Simulation summary

[Stillinger-Weber (force field)] CdHgSSe [Pmn21]: G_VRH = 28.01 GPa, polycrystalline Young's modulus (Hill) = 72.61 GPa, VRH Poisson's ratio = 0.296, polycrystalline longitudinal elastic wave velocity vl = 3.806 km s⁻¹, transverse wave speed cT in a polycrystalline solid = 2.048 km s⁻¹, Debye characteristic temperature from elastic data = 228.7 K